Computed values

| Crystal | Symmetry | Method | K$_0$ [GPa] |
|---|---|---|---|
| hexagonal PrPdZn | P-62m | r²SCAN | 85 |
| Nb4NiBi2 | I4/mcm | r²SCAN | 114 |
| monoclinic Ca$_3$Mg$_2$Sn$_4$ | C2/m | r²SCAN | 42 |
| rhombohedral CuNiFe$_2$Cr$_8$S$_{16}$ | R3m | r²SCAN | 94 |
| monoclinic Y$_2$IrSn | P2$_1$/m | r²SCAN | 79 |
| orthorhombic La$_3$Au$_2$Zn$_9$ | Immm | r²SCAN | 79 |
| tetragonal TiFeIr$_6$ | P4/mmm | r²SCAN | 315 |
| monoclinic Fe$_3$RhAs$_4$ | Pm | r²SCAN | 93 |
| trigonal LaTiTeO$_6$ | P312 | r²SCAN | 135 |
| tetragonal Ba$_5$Sn$_3$ | I4/mcm | r²SCAN | 23 |
| orthorhombic Ba$_3$P$_2$O | Pbam | r2SCAN+rVV10 | 45 |
| triclinic NbS$_2$BrCl | P-1 | r2SCAN+rVV10 | 29 |